Calculated properties

[DFT (r2SCAN)] YBiSe (space group P4/nmm), S substituting for Se, 25% S: lattice parameter along the a axis = 4.260 Å, lattice parameter c = 8.873 Å, average bond length at the dopant site (5 nearest neighbors) = 3.006 Å, ΔV_atom/V_atom = -0.909 %
[DFT (r2SCAN)] Zr2NiGeSi (space group C2/m): average distance d_avg from Ni to the 4 nearest atoms = 2.349 Å
[SOGGA] CuSiO3 (space group Pmma) (remark: not the ground state): highest spin moment of any atom = 0.637 μB
[PBEsol+DMFT] Ti3VC2N2 (space group P4/mmm), tungsten replacing vanadium (W_{V}), site fraction 1/4: largest persistent d-electron local moment in the paramagnet = 0.325 μB, maximum short-time (τ = 0) d-shell moment = 1.785 μB